formula & symmetry & theory & ionisation energy calculated with HSE06 [eV] & HSE06 electron affinity of the most stable surface [eV] \\
\hline
CuGe12Si16P3(001) surface & P1, #1 & HSE06, as a correction to r2SCAN+rVV10 & 4.89 & 4.30 \\